Simulation summary

compound	system	theory	vibrational frequency of H in the fixed host (lowest of three modes) [cm⁻¹]	vibrational frequency of H in the fixed host (middle of three modes) [cm⁻¹]	vibrational frequency of H in the fixed host (highest of three modes) [cm⁻¹]
H occupying an interstitial site under the (131) surface of TiSi2 in the C54 structure with mixed Si/Ti termination	axes a < b < c, the most weakly bound atom of an adsorbed layer of 9.5 H atoms/nm² (7 per cell), with the others left on the surface, most stable site up to 2.15 Å deep	rev-vdW-DF2	405	1028	1386
H at a subsurface interstitial site of FM Co(0001)	the most weakly bound atom of an adsorbed layer of 14.7 H atoms/nm² (7 per cell), with the others left on the surface, most stable site 2.15 to 4.3 Å deep	rev-vdW-DF2	921	957	965